## mixed Cl/F-terminated Si(100)-(2×1), made from the one-Cl-per-dimer-atom surface by replacing 3.4 Cl per nm² with F, reaction Cl(surface) + 1/2 F2(g) → F(surface) + 1/2 Cl2(g), 1.18 nm² cell
RPBE//r²SCAN+rVV10 results
remark: r2SCAN+rVV10 missed its lab check on metals
ΔEr averaged over coverage from 0 to this value: -2.06 eV